{"compound": "hexagonal La2O3", "system": "V_O center, charge -1, spin 1/2, on the O site with 6 La at a mean 2.73 Å, about C3v symmetry, nucleus: La with 7 O at 2.37 to 2.82 Å, with the most spin, mean of 3 alike", "method": "HSE06", "remark": "hardly checked against measurements for such a metal; this charge is never the stable one; the defect's images may have set the spin's place; the orbital term is left out, and may be large; the isotropic part lacks core polarization", "isotropic ¹³⁹La hyperfine coupling a [MHz]": -5.94, "axial ¹³⁹La hyperfine coupling b (A∥ = a + 2b) [MHz]": 4.55}